WAlO<sub>4</sub> (Immm, no. 71) by DFT (r2SCAN) → net magnetization 0.00 μB/atom
Ga<sub>2</sub>MgSiAs<sub>4</sub> (I-42m, no. 121) by r2SCANh → calculated band gap 1.69 eV